1. Sn4(C2O4)(PO4)2 (P21/c), C 1s core level, reference: graphite, in space group 194: r²SCAN binding energy from the valence band top 287.20 eV, binding energy shift 2.80 eV, initial state part of the shift 1.87 eV, screening part of the shift 0.93 eV